Crystal  Symmetry  Case  Method  Remark  ΔEf [eV]
CaPd3S4  Pm-3n  neutral Ca vacancy, 32-atom cell, from the pure elements  DFT-r2SCAN  -  6.92
AlGa₄In₃N₈  R3m  neutral In vacancy defect (site 3 of 3), relative to the pure elements, supercell of 48 atoms  r2SCAN+D4  doubtful: it includes the strain energy of another functional's geometry  6.15
RuTiGe  Pnma  neutral Ge on the Ti site, relative to the pure elements, supercell of 24 atoms  DFT-PBEsol  -  2.35
Sn₂AgAuCo  P3m1  neutral Co vacancy defect, relative to the pure elements, supercell of 30 atoms  DFT-HSE06  doubtful: it includes the strain energy of another functional's geometry  -1.69
Al₄Ga₄N₅As₃  Cm  neutral Al vacancy defect (next to 4 N), relative to the pure elements, supercell of 32 atoms  DFT-PBEsol  doubtful: a label or description may not fit the structure that was computed  0.49
Sn₂InMg₉  P4/mmm  neutral In on the Sn site, relative to the pure elements, supercell of 24 atoms  DFT-r2SCAN  -  0.15
GeSi₅  R3  neutral H at an interstitial site, 48-atom host supercell, Si-rich regime  DFT-r2SCAN  -  1.68
Ga₂Sc₄CN  P3̄m1  neutral Ga on the Sc site (next to 3 N), relative to the pure elements, supercell of 32 atoms  PET-OMAD-S (machine-learned potential)  -  2.77
Co₃CaB₂  P6/mmm  neutral Co vacancy defect, relative to the pure elements, supercell of 36 atoms  PET-OMat-S (machine-learned potential)  -  2.15
ScPoBr  Pmmn  neutral Br vacancy defect, relative to the pure elements, supercell of 24 atoms  HSE06+D3(BJ)  doubtful: it includes the strain energy of another functional's geometry  4.10
Y2Sc3InN6  Pmm2  neutral Y vacancy (site 1 of 2), 24-atom cell, from the pure elements  DFT-r2SCAN  -  9.76
CuPd₄Sr₂Si₃  P4̄m2  neutral Sr vacancy defect, relative to the pure elements, supercell of 30 atoms  DFT-r2SCAN  -  3.46
Ga₅N₂As₃  C2  neutral N vacancy defect, relative to the pure elements, supercell of 30 atoms  SevenNet-l3i5 (machine-learned potential)  -  0.79
TiNb3C3  R3m  neutral N interstitial, 28-atom cell, from the pure elements  r2SCAN+SOC  -  -3.06
TaHf₂S₅Te  P3m1  neutral Hf on the Ta site, relative to the pure elements, supercell of 36 atoms  PET-OMat-S (machine-learned potential)  doubtful: it includes the strain energy of another functional's geometry  -1.85
AlSr  Cmcm  neutral C at an interstitial site, 32-atom host supercell, Al-rich regime  DFT-PBEsol  -  1.05